With PBEsol, we obtain for spinel Y$_{2}$CdS$_{4}$ (#227) (remark: doubtful) a static k value of 14.
With MACE-MPA-0 (machine-learned potential), we obtain for Ru$_{2}$Co$_{2}$NiSi$_{10}$ (#8) a formation enthalpy of -0.4 eV atom⁻¹.
With PBE, we obtain for TaRuN2 (P-6m2) a theoretical density of 11.99 g/cm^3, a ⟨d$_{NN}$⟩ of 2.186 Å, a unit cell dimension a of 2.950 Å, a lattice constant c of 5.695 Å and an average Ru-site bond length (6 nearest neighbors) of 2.293 Å.
With PBE, we obtain for RuNiGeSi (#6) (-1% biaxial strain in the (001) plane) a V/N of 14 Å^3/atom.
Calculations on GaSbP$_{2}$ (#115) with LDA yield a V/N of 24 Å^3/atom.
With rev-vdW-DF2, we obtain for NbW$_{2}$TiSe$_{8}$ (#25) a formation enthalpy of -0.7 eV atom⁻¹.
Calculations on ordered Sr$_{0.5}$Ca$_{0.5}$RuO$_{3}$ (#121) with PBEsol yield a net magnetization of 0.4 μB per atom.
Calculations on Ti$_{2}$Nb$_{2}$Co$_{5}$Ni (#123) (-1.5% uniaxial strain along [110]) with PBE yield a V/N of 13 Å^3/atom.
Calculations on Zr$_{2}$Co$_{2}$BiSb (#160) with PET-OMat-S (machine-learned potential) yield a C$_{44}$ of 86.95 GPa.
Calculations on Rb2SiF6 (Fm-3m) (-0.5% uniaxial strain along [111]) with PBEsol yield a calculated band gap of 7.3 eV.
With PBE+D3(BJ), we obtain for HfReS$_{2}$Se$_{2}$ (#187) a unit cell dimension a of 3.424 Å, a lattice constant c of 12.15 Å, a theoretical density of 7.900 g/cm^3, a ⟨d$_{NN}$⟩ of 2.531 Å, a shortest Se nearest-neighbour distance of 2.635 Å and a longest Se–neighbour distance in the first coordination sphere of 2.635 Å.
Calculations on half-Heusler VNiAs (F-43m) with SevenNet-l3i5 (machine-learned potential) yield a polycrystalline P-wave velocity of 4.641 km s⁻¹, a polycrystalline transverse sound velocity of 1.827 km s⁻¹ and an elastic Debye temperature θ$_{D}$ of 250.2 K.
Calculations on CdAl$_{4}$O$_{7}$ (#15) (+1.2% uniaxial strain along [100]) with WC (remark: doubtful) yield a harmonic average of the effective mass of holes over crystal directions of 1.512 mₑ.
Calculations on θ-TaN (P-6m2) with PBE (remark: without LO-TO splitting) yield a highest-frequency Γ mode without LO–TO splitting of 528 cm⁻¹.
Calculations on TiPdSi$_{2}$ (#26) (+1.5% biaxial strain in the (001) plane) with PBEsol yield an E(ε) − E(0) of 4.036 meV per atom and an average in-plane stress (tensile positive) of 3.051 GPa.
Calculations on cubic Rb$_{2}$AgSbCl$_{6}$ (+1.2% biaxial strain in the (111) plane) with r2SCAN+D3(BJ) yield an effective mass of electrons of 0.37 mₑ.